Computed values

Calculations on the etch step (*C)SiH3 + H(g) → *C• + SiH4(g) (H• breaking the last Si-C back bond, from the Si side; once the site has reacted with 2 H2) on 4H-SiC(0001) slab whose top-layer Si atoms are each capped with a single H (0.98 nm² cell) with r²SCAN+rVV10 (remark: on the hexagonally stacked one of this polytype's two terraces) yield a calculated gap of the thin slab with its surface states (before the step) of 2.81 eV.
With B2GP-PLYP-D3(BJ)//ωB97X-D3(BJ), we obtain for the gas-phase ion-pair formation e⁻ + SiMe2Ph → SiMePh⁺ + CH3⁻ + e⁻ (remark: not checked against measurements) a thermochemical threshold energy at 0 K of 9.96 eV.
Calculations on Ni₅P₂ (space group P6₃cm) with r²SCAN+rVV10//rev-vdW-DF2 (remark: not checked against measurements; has imaginary modes) yield a formation energy (from solid Ni and black phosphorus) of -0.5 eV/atom.
Calculations on Mo-site Cu at the symmetric tilt grain boundary with (112) boundary plane and [1-10] tilt axis in C11b MoSi₂ (most stable site, one solute atom per 0.82 nm²) with r²SCAN yield a shortest Cu-Si distance from the solute of 2.45 Å, a shortest Cu-Mo distance from the solute of 2.97 Å, a Bader charge of the Cu solute of -0.09 e and a Voronoi volume of the Cu solute of 14.1 Å³.
Calculations on hexafluoroacetylacetone (enol) adsorbed on hydroxylated bixbyite Y2O3(111), with 3.1 bridging OH per nm² (coverage 0.52 per nm², reacted: split into C5HO2F6 (on Y) and H (on O), 1 O-H bond opened) with r²SCAN+rVV10 (remark: not checked against measurements; other products may be lower) yield a reactive adsorption energy from the gas (negative if exothermic) of -3.04 eV.
Calculations on the band of the O-H stretch of OH bonded to Si (3 modes per cell) at the reacting site before the step O-H* + Si(nPr)(OMe)3 → O-Si(nPr)(OMe)2* + MeOH on α-cristobalite SiO₂(101) surface with 4.9 single silanol groups per nm² (1.6 nm² cell) with r²SCAN+rVV10 (remark: not checked against measurements) yield an infrared intensity (per cell, field normal to the surface) of 11 km/mol.
With transition-state theory on optB88-vdW//r²SCAN+rVV10, we obtain for the reaction C7H5O2* + H* → PhCOOH at a full inhibitor layer of benzoic acid (bound by PhCOOH + NH2* → C7H5O2* + NH3; 4.3 per nm²) on a-Si₃N₄ with 4.3 NH₂/nm² and 4.3 NH/nm² (1.16 nm² cell) (remark: r2SCAN+rVV10 missed its lab check on layers' densities and losses; its edge-sharing tetrahedra may be unusually reactive; one patch of a glass that a learned potential made; the saddle may be that of another motion; the slab has a lower form) a Arrhenius activation energy of the forward reaction (250 °C) of 2.33 eV and a log10 of the rate constant of the forward reaction in s⁻¹ (250 °C) of -8.6.
With rev-vdW-DF2//r²SCAN+rVV10, we obtain for the reaction Zr(NMe2)4 → C8H23N4Zr* + H* (by C-H scission; Zr(NMe2)4 = tetrakis(dimethylamido)zirconium) at a full inhibitor layer of acetylacetone (enol) (bound by Hacac → C5H7O2* + ½ H2; 2.7 per nm²) on bare W(110) (1.48 nm² cell) (remark: not checked against measurements; a product has no bond to the surface, and might desorb) a reaction energy (from the separated reactants to the adsorbed products) of 0.49 eV.
With HSE06-D3(BJ)//r²SCAN+rVV10 with a ωB97M-V cluster correction, we obtain for the reaction H* + H* → H2(g) (recombinative desorption) at the two atoms of one dimer (Ge-H and Sn-H) on H-covered Ge(001)-2×1 (2.56 nm² cell) (remark: r2SCAN+rVV10 missed its lab check on barriers; a higher saddle may lie on the way; the surface rearranged as it relaxed) an activation barrier of 2.08 eV and a reverse barrier (from the adsorbed products) of 1.01 eV.
With r²SCAN with spin–orbit coupling, we obtain for BaIn2 (space group Imma) (r2SCAN structure, axes a < b < c) a mean Fermi velocity of 5.75 ×10⁵ m/s.
With RPBE//rev-vdW-DF2, we obtain for the dissociation of adsorbed CH₂C into adsorbed CH₂ and adsorbed atomic carbon on the Si-terminated (111) surface of C54 TiSi₂ an activation barrier from the adsorbed reactant of 1.29 eV.
With DD-r²SCAN, we obtain for substitutional Zn on the B site in BN (space group F-43m, No. 216) (most stable geometry for each charge state) (remark: not checked against measurements) an isotropic principal value of the elastic dipole (positive if it expands the crystal) (charge -1, Fermi level at the valence band top) of 25.4 eV.